Q: What does r²SCAN+U give for CrKO6U [P21/c, monoclinic]?
A: The largest local spin moment inside an integration sphere is 0.80 μ_B, the mean spin splitting ⟨ΔEs⟩ of the filled bands (topmost 1 eV) is 0.011 eV, the mean spin-splitting energy over the first 1 eV of the unoccupied bands is 0.008 eV and the relative energy of the lowest-lying non-altermagnetic spin structure (lowest altermagnet taken as zero) is 0.0 meV per magnetic atom.

Task: estimate the r²SCAN+rVV10 result for CH10AlFN2O6P2 [Cmcm, orthorhombic].
Answer: K/μ 2.95, longitudinal sound velocity 5.29 km s⁻¹, transverse sound velocity 2.56 km s⁻¹, average acoustic velocity 2.87 km s⁻¹, T_Debye 406 K and minimum lattice thermal conductivity κ_min 1.3 W/(m·K)